Simulation summary

Task: estimate the MACE-MPA-0 (machine-learned potential) result for rhombohedral Li2CdSnPb2 in R3m, no. 160.
Answer: volume 25.1 Å³/atom

Task: estimate the GGA-PBE result for cubic W4GaS8 in F-43m, no. 216 (under biaxial strain of -0.75% in the (001) plane).
Answer: volume 18.0 Å³/atom

Task: estimate the MACE-MPA-0 (machine-learned potential) result for orthorhombic Co2RuSi6 in Immm, no. 71 (remark: doubtful: it relaxed to a cell whose proportions differ from the given one's by over 8%).
Answer: energy of formation -0.41 eV/atom

Q: What does PET-MAD-S 1.6 (machine-learned potential) give for monoclinic Sn4Ge2Se3Te3 in P2/m, no. 10?
A: The bulk modulus is 46 GPa.

Task: estimate the GGA-PBEsol result for tetragonal RuCoIr2Si8 in P4mm, no. 99.
Answer: energy of formation -0.50 eV/atom

Task: estimate the GGA-PBEsol result for B2 ErZn in Pm-3m, no. 221 (under uniaxial strain of +2% in the [110] direction).
Answer: net moment 1.19 μB/atom

Task: estimate the PET-MAD-S 1.6 (machine-learned potential) result for trigonal Hf2TiC2N in P3m1, no. 156.
Answer: bulk modulus 234 GPa

Q: What does PBE+D3(BJ) give for Sn2GeSe6 in C2/m?
A: The lattice constant a is 13.66 Å, the lattice constant b is 3.767 Å, the lattice constant c is 8.876 Å, the density is 5.877 g/cm³, the mean distance to the nearest neighbour is 2.651 Å and the β of the conventional cell is 104.2 °.

Task: estimate the GFN1-xTB (tight binding) result for WSSe in P3m1 (+0.8% biaxial strain in the (0001) plane).
Answer: hole mass (harmonic mean over directions) 0.740 m_e, energy relative to the unstrained cell 1.566 meV/atom and mean in-plane stress, positive in tension 1.727 GPa

Task: estimate the WC result for famatinite-type Cu3AsSe4 (at 6 GPa).
Answer: density of states within about 0.2 eV of the Fermi level 0.232 states/eV per atom

Task: estimate the GGA-PBEsol result for ScNbO4 in Cmmm.
Answer: volume 11.8 Å³/atom

Q: What does GGA-PBE give for CuZn2ScSe4 in I-42m?
A: The density is 4.750 g/cm³, the mean distance to the nearest neighbour is 2.481 Å, the lattice constant a is 5.735 Å, the lattice constant c is 11.80 Å and the mean distance from the Sc site to its 4 nearest neighbours is 2.593 Å.

Q: What does GGA-PBEsol give for orthorhombic In4Ga4As7Sb in Amm2, no. 38 (under uniaxial strain of -0.8% in the [100] direction)?
A: The volume is 26.0 Å³/atom.

Q: What does PET-MAD-S 1.6 (machine-learned potential) give for trigonal Cd3Hg5S8 in P3m1, no. 156?
A: The energy of formation is -0.45 eV/atom.

Q: What does MACE-MPA-0+D3(BJ) (machine-learned potential) give for trigonal CaMg2PBi in P3m1, no. 156 (under biaxial strain of +2.4% in the (11-20) plane) (remark: without LO-TO splitting)?
A: The top optical phonon is 291 cm-1.

Q: What does MACE-MPA-0 (machine-learned potential) give for monoclinic CaHfTa2O8 in P2, no. 3 (remark: without LO-TO splitting)?
A: The top optical phonon is 813 cm-1.